DFT results

Crystal; System; Theory; Remark; QCC C_Q for Zn-67 [MHz]; Asymmetry parameter η of the electric field gradient tensor
InGaZnO4 quenched into the amorphous state at 3 K ps⁻¹; "Zn atom (bonded to 4 O; 3.11 Å from the defect) at an O vacancy holding two H (charge +2; as one H on metal and a hydroxyl; the missing O was bonded to 2 In, 1 Ga and 1 Zn; nearest metals Ga at 1.9 Å, Zn at 2.1 Å, In at 2.3 Å, In at 2.5 Å and Zn at 3.3 Å)"; r2SCAN; "such values missed their lab check; a learned potential made the glass"; 21.0; 0.40
non-crystalline In-Zn oxide of metal composition In:Zn = 1:3; "Zn atom (with a share of the trapped electrons; neighbours O at 1.96, 2.02 and 2.13 Å; nearest metal Zn at 2.54 Å; 1.44 Å from the defect) at an O vacancy (charge 0; the missing O was bonded to 1 In and 3 Zn; nearest metals Zn at 1.4 Å, Zn at 1.8 Å, In at 2.0 Å, Zn at 2.5 Å and Zn at 3.1 Å)"; r2SCAN; "such values missed their lab check; a learned potential made the glass; the structure isn't a minimum in HSE06"; 14.3; 0.78